r2SCAN run on orthorhombic Y2RhSi3 (Fmmm) finished: elastic tensor component C44 = 87.4 GPa, elastic tensor component C55 = 55.8 GPa, elastic tensor component C66 = 53.7 GPa